First-principles data

| Compound | Space group | System | Method | Remark | Surface formation energy [J m⁻²] |
|---|---|---|---|---|---|
| trigonal Pb2RaTeSe2 | P-3m1 | (12-32)-oriented surface | r²SCAN | - | 0.32 |
| orthorhombic Sr2CaSO4F4 | Pmma | (0 1 1)-oriented surface | r²SCAN | - | 0.50 |
| tetragonal AlInRh2 | P4/mmm | (1 0 2)-oriented surface | r²SCAN | - | 1.57 |
| triclinic SrBi6O20P4 | P-1 | (0 0 1)-oriented surface | r²SCAN | - | 0.58 |
| triclinic N3H12NaSn4F12 | P1 | (0 1 0)-oriented surface | r²SCAN | - | 0.16 |
| trigonal Ac3O4 | P-31m | (0001)-oriented surface | r²SCAN | may be polar | 0.90 |
| hexagonal SnPtCa | P-62m | (10-10)-oriented surface | r²SCAN | - | 0.97 |
| tetragonal Fe5TiSi2 | P4/mmm | (1 1 3)-oriented surface | r²SCAN | - | 2.33 |